Computed values

According to rev-vdW-DF2//r2SCAN+rVV10, the reaction O-SiHCl2* + NH2 → O-SiCl2* + NH3 (hydrogen abstraction by a radical; following O-H* + SiHCl3 → O-SiHCl2* + HCl; the grafted Si is bonded to one O of the surface) on α-cristobalite SiO2(101) surface with 4.9 single silanol groups/nm² (1.63 nm² surface cell) (remark: not checked against measurements; depends by tenths of an eV on whether the radical is hydrogen-bonded; depends on whether the radical takes a hydrogen bond) has an E(TS) − E(adsorbed reactants) of -0.03 eV, a relative energy of the TS (separated reactants = 0) of -0.10 eV, an E(TS) − E(adsorbed products) of 0.92 eV and a largest energy rise from any state to any later state along the reaction coordinate, including product desorption of 0.10 eV. At the HSE06-D3(BJ)//r2SCAN+rVV10 level, the reaction O-H* + BCl3 → O-BCl2* + HCl (first ligand exchange) on OH/H-terminated Si(100)-(2×1) (one of each per dimer, all OH on the same side of the dimer row) (1.18 nm² surface cell) (remark: r2SCAN+rVV10 missed its lab check on barriers) shows an E(TS) − E(adsorbed reactants) of 1.04 eV, a relative energy of the TS (separated reactants = 0) of -0.08 eV, an E(TS) − E(adsorbed products) of 0.88 eV and a largest energy rise from any state to any later state along the reaction coordinate, including product desorption of 1.04 eV. At the RPBE//r2SCAN+rVV10 level, the etch step (*N)2(*NH)SiCl + HF(g) + H2O(g) → (*N)2(*NH)SiF + HCl(g) + H2O(g) (HF replacing Cl, with H2O as the proton's relay) on β-Si3N4(0001) with surface group densities of 6.0 nm⁻² for NH2 and 6.0 nm⁻² for NH (1.50 nm² supercell) (remark: r2SCAN+rVV10 missed its lab check on barriers) shows an E(TS) − E(adsorbed reactants) of 1.46 eV, a relative TS energy (separated reactants = 0) of 0.87 eV and an E(TS) − E(adsorbed products) of 1.76 eV.